β-Si3N4, nearest-neighbor Al_Si–C_Si pair, charge 0, spin 1/2, about C1 symmetry, nucleus: N with 2 Si at 1.71 Å and 1 Al at 1.84 Å, 2.71 Å from the atom with the most spin by PBEsol on HSE06 geometries → isotropic hyperfine parameter A_iso of ¹⁴N 9.94 MHz, b(¹⁴N) in A∥ = a + 2b 8.74 MHz, ¹⁴N nuclear quadrupole coupling constant 0.71 MHz, site spin magnetisation (Voronoi-cell integration) 0.169 electrons